DFT results

| crystal | symmetry | case | theory | remark | result |
|---|---|---|---|---|---|
| Ti2CN | I41/amd | Re migration by the vacancy mechanism, an ordered alloy, on Ti's site, paired with a vacancy of Ti | RPBE on r2SCAN geometries | the same calculation in r2SCAN missed its lab check | activation energy of diffusion at a fixed vacancy concentration 3.66 eV |
| gaseous Mo(MeCp) | - | name: (methylcyclopentadienyl)molybdenum | r2SCAN-D4//ωB97X-D3(BJ) | - | electron affinity (adiabatic) 1.03 eV |